Simulation summary

3C-SiC in F-43m, Be on C's site, neutral, 2 unpaired electrons, 1e20 defects/cm³
functional: r2SCAN + T-matrix and Boltzmann transport
remark: this method missed its lab check; leaves out scattering by the defect's spin or reorientation; may not be converged in the phonon mesh
κ_lat at room temperature with the defects modeled as pure mass disorder: 502 W m-1 K-1
κ_lat at room temperature with the defect modeled as a pure force-constant perturbation: 174 W m-1 K-1

alpha-Al2O3 in R-3c, No. 167, arsenic dopant on an aluminum site, neutral, 1e20 defects/cm³
functional: HSE06 (partly with r2SCAN force constants) + T-matrix and Boltzmann transport
remark: the same calculation in r2SCAN missed its lab check
in-plane (⊥ c) lattice thermal conductivity at room temperature: 27.8 W m-1 K-1
κph(300 K) along c: 28.4 W m-1 K-1